With r²SCAN, we obtain for a Zn substitutional on Si in β-SiC (neutral defect with 2 unpaired electrons) (remark: rough, as its spin state depends on the k-points) a distance from Zn to C (the nearest C) of 1.97 Å, a stretching force constant between Zn and C (the nearest C) of 9.0 eV/Å², a distance from Zn to C (the 2nd to 4th nearest C) of 2.07 Å and a stretching force constant between Zn and C (the 2nd to 4th nearest C) of 2.2 eV/Å².